Simulation summary

Crystal	Case	Method	Remark	Gibbs energy change under standard-state conditions at 25 °C [kJ mol⁻¹]
aqueous conversion of [Sc(C5H7O2)(H2O)5]²⁺ (capped trigonal prismatic, singlet, ligand bound by 2 carbonyl O) to [Sc(C5H7O2)(H2O)6]²⁺ (square antiprismatic, singlet, ligand bound by 2 carbonyl O)	balanced by liquid water; ligand, in any protonation state: acetylacetonate	ωB97M-V/SMD//B3LYP-D4 with no outer waters	not checked against measurements	10.7
aqueous conversion of [Co(H3SiO4)(OH)(H2O)4] (octahedral, quartet, ligand bound by 1 O, protonated at O ×3) to [Co(H3SiO4)(OH)(H2O)2] (tetrahedral, quartet, ligand bound by 1 O, protonated at O ×3)	balanced by liquid water; ligand, in any protonation state: silicate	LC-ωPBE-D3(BJ)/SMD//B3LYP-D4 with no outer waters	not checked against measurements	-10.9
reaction [SnCl(OH)3(H2O)2] (distorted octahedral, S = 0) → [SnCl(OH)3(H2O)] (trigonal bipyramidal, S = 0) in water	stoichiometry completed with H₂O(l)	PBE0-D3(BJ)/SMD//B3LYP-D4 with no outer waters	not checked against measurements	-0.6
aqueous conversion of [Cu(NH2OH)(H2O)3]⁺ (roughly seesaw, singlet, ligand bound by 1 amine N, protonated at O on N) to [Cu(NH2OH)(H2O)]⁺ (linear, singlet, ligand bound by 1 amine N, protonated at O on N)	balanced by liquid water; ligand, in any protonation state: hydroxylamine	PBE0-D3(BJ)/SMD//B3LYP-D4 with no outer waters	not checked against measurements	-4.9